Formula & Case & Method & Remark & Typical distance from Os to the nearest Os [Å] & Typical distance from Os to the nearest Si [Å] & Typical distance from Si to the nearest Si [Å] \\
\hline
non-crystalline OsSi & generated by melt quenching & GGA-PBEsol & not fully relaxed; a learned potential made the glass & 2.75 & 2.37 & 2.58 \\